{"formula": "vacant O site in amorphous InGaZnO4 (3 K/ps quench)", "case": "168-atom cell, configuration 2, Fermi energy at the conduction band edge, ½O2 reference", "xc": "HISS", "remark": "a learned potential made the glass; not checked against measurements; corrected for the glass's own relaxation", "formation energy of the most stable site plus percolation barrier for migration, charge +2 [eV]": 5.03}